Computed values

* monoclinic Co2PtPdNi8 [No. 6]: DFT-PBE density of states within about 0.4 eV of the Fermi level 1.416 states/eV per atom, spin polarisation near the Fermi level -67.12 %, largest spin moment on one atom 1.859 μB
* NbVW2 [P2/m]: r2SCAN+SOC density of states within about 0.4 eV of the Fermi level 0.765 states/eV per atom
* spinel CoV2O4, neutral lithium in an interstitial position, 28-atom supercell: DFT-r2SCAN density of states within about 0.4 eV of the Fermi level 0.496 states/eV per atom, spin polarisation near the Fermi level 56.92 %, largest spin moment on one atom 2.374 μB
* rhombohedral Ga2NAs [No. 160], antimony at the arsenic position, 1/7 substitution: DFT (LDA) density of states within about 0.4 eV of the Fermi level 0.171 states/eV per atom